Calculated properties

DFT-PBEsol predicts that O substituting for N (next to 1 Al and 3 Ga) in InGa3Al2N6 (P31m) (1 in 18) has a substitution energy of -0.93 eV.
DFT-PBEsol predicts that Mo substituting for Nb in NbVF6 (Fm-3m) (1 in 4) (remark: not the ground state; doubtful: the cell isn't fully relaxed) has a substitution energy of 2.01 eV.
PET-OMAD-S (machine-learned potential) gives Cd replacing In (site 3 of 4) in In₄Ga₂AlP₇ (No. 160) (substitution level 1/12) a substitution energy of 0.80 eV.
PET-MAD-S 1.6 (machine-learned potential) gives Ga replacing Pd in MoSi2-type Ti₂Pd (substitution level 1/9) a substitution energy of 0.46 eV.
DFT-HSE06 gives Ag replacing Sn in kesterite CZTS (substitution level 1/4) (remark: doubtful: it includes the strain energy of another functional's geometry) a substitution energy of 3.27 eV.
OFR2 predicts that N replacing Se in Nb₅Se₄ (No. 87) (substitution level 1/12) (remark: doubtful: it includes the strain energy of another functional's geometry) has a substitution energy of 0.69 eV.
DFT-r2SCAN predicts that Ga replacing Pt in Bi₂Pt₂O₇ (bismuth platinate) (No. 227) (substitution level 1/8) has a substitution energy of -3.13 eV.
DFT-r2SCAN gives Cd replacing Zn in YInZnS₃ (No. 63) (substitution level 1/6) a substitution energy of 0.58 eV.